Calculated properties

- ZnBa2F7 in #15: DFT-r2SCAN Bader volume averaged over Ba sites 23.4 Å³, Bader volume averaged over Zn sites 8.7 Å³, Bader volume averaged over F sites 14.5 Å³
- RuNb2Hf2 in #139: DFT-r2SCAN ε′(633 nm) 1.0, optical dielectric constant (imaginary part, 633 nm) 24
- CrRb3Br6 in #167: r²SCAN+U+rVV10 magnetization 0.10 T
- InRh2Y3 in #123: DFT-r2SCAN 11 component of the elastic stiffness tensor in Voigt notation 134 GPa, 12 component of the elastic stiffness tensor in Voigt notation 62.0 GPa, 13 component of the elastic stiffness tensor in Voigt notation 75.8 GPa, 33 component of the elastic stiffness tensor in Voigt notation 103 GPa, 44 component of the elastic stiffness tensor in Voigt notation 37.7 GPa, 66 component of the elastic stiffness tensor in Voigt notation 34.1 GPa